{"compound": "monoclinic zirconia", "system": "defect pair of chlorine substituting for oxygen and fluorine substituting for oxygen (ClO–FO), -1 charge state, spin-1/2, at O sites with 3 and 3 Zr neighbors at average distances of 2.09 and 2.09 Å respectively, near-C1 symmetry", "method": "PBEsol on HSE06 geometries", "remark": "this charge is never the stable one", "net spin on all the Cl atoms [electrons]": 0.01, "net spin on all the F atoms [electrons]": 0.00, "net spin on all the O atoms [electrons]": 0.30, "net spin on all the Zr atoms [electrons]": 0.68}